{"formula": "V16AsSe15", "sg": "Cm", "xc": "r2SCAN", "ΔHf [eV/atom]": -1.02}
{"formula": "Ag8MgAs7Se16", "sg": "P-1", "xc": "r2SCANh", "ΔHf [eV/atom]": -0.18}